Simulation summary

GaAlSe5 [I-4, tetragonal]
functional: PET-OMAD-S (machine-learned potential)
volume: 24 Å³/atom

Ti2YN3 [I4/mmm, tetragonal], P = 4.5 GPa
functional: GGA-PBEsol
volume: 11 Å³/atom

ordered Hf1.5Ti0.5CN [P-6m2, hexagonal]
functional: HSE
volume: 12 Å³/atom

Cd5ZnMgTe7 [Cm, monoclinic], P = 4 GPa
functional: GGA-PBEsol
volume: 31 Å³/atom